PBEsol+D3(BJ) predicts that aluminium nitride (AlN) in R3m (under uniaxial strain of +1.6% in the [0001] direction) has an energy relative to the unstrained cell of 3.252 meV/atom and a uniaxial stress, positive in tension of 6.312 GPa. r2SCAN+D4 predicts that 3R beta-CuCNS in R3m (+2% uniaxial strain along [11-20]) has an energy relative to the unstrained cell of 0.776 meV/atom and a uniaxial stress, positive in tension of 0.745 GPa. GFN1-xTB (tight binding) gives Ti6SeO5 in P-62m (+1% (10-10) biaxial strain) an energy relative to the unstrained cell of 2.113 meV/atom and a mean in-plane stress, positive in tension of 2.867 GPa. SevenNet-l3i5 (machine-learned potential) gives LaHg3Al in I4mm (-1% (001) biaxial strain) an energy relative to the unstrained cell of 0.764 meV/atom and a mean in-plane stress, positive in tension of -0.503 GPa. r²SCAN gives Be2SnGeAs4 in I-4 (+1% (001) biaxial strain) an energy relative to the unstrained cell of 1.753 meV/atom and a mean in-plane stress, positive in tension of 1.315 GPa. PBEsol+D3(BJ) predicts that Hg2STe in P-4m2 (+3% equibiaxial strain in (001), other strain components zero) has an energy relative to the unstrained cell of 16.37 meV/atom and a mean in-plane stress, positive in tension of 3.022 GPa. LDA gives MgZn2O3 in I-4m2 (-1% (001) biaxial strain) an energy relative to the unstrained cell of 0.666 meV/atom and a mean in-plane stress, positive in tension of -0.930 GPa. r²SCAN predicts that Cu2CdSnSSe3 in Cm (under uniaxial strain of +1% in the [010] direction) has an energy relative to the unstrained cell of 0.516 meV/atom and a uniaxial stress, positive in tension of 0.692 GPa.